Simulation summary

We ran HSE06 on r2SCAN geometries on a Ga atom (neighbours O at 1.88, 1.90 and 1.92 Å; nearest metal Ga at 2.81 Å; 1.78 Å from the defect) with the most spin in its sphere at an O vacancy holding two H (charge +1; as H2; the missing O was bonded to 1 Ga and 2 Zn; nearest metals Ga at 1.8 Å, Zn at 2.6 Å, Zn at 2.8 Å, In at 3.1 Å and Ga at 3.7 Å) in amorphous InGaZnO4 of low density (4.75 g/cm³) (remark: a learned potential made the glass; the structure isn't a minimum in HSE06; this form is never the stable one in HSE06) and found that its atomic s spin population ρs in the PAW sphere is 0.157 electrons, its atomic p spin population (PAW sphere) is 0.117 electrons and its d-projected spin population within the atomic PAW sphere is 0.008 electrons.